{"formula": "interstitial H atom beneath the Mo(100) surface", "case": "least strongly bound atom of the H adlayer (10.1 nm⁻², 8 per cell), lowest-energy site at a depth of 2.15 to 4.3 Å, other adatoms remaining on the surface", "xc": "rev-vdW-DF2", "lowest of the three vibrational frequencies of H (host atoms fixed) [1/cm]": 1026, "H vib. freq. (fixed host, 2nd highest of 3 modes) [1/cm]": 1399, "highest of the three vibrational frequencies of H (host atoms fixed) [1/cm]": 1567}